crystal, theory, nearest Pd neighbor distance at the minimum-energy binding site [Å], "vertical adatom height in the most favourable adsorption site, referenced to the clean surface's outermost atom [Å]", QTAIM (Bader) charge at the minimum-energy site [e], unsigned Hirshfeld spin moment of the adatom in its ground-state adsorption site [μB], hcp-hollow energy minus fcc-hollow energy [eV]
individual Cl atom on the (111) surface of Pd, GGA-PBEsol, 2.38, 1.74, -0.32, 0.00, 0.150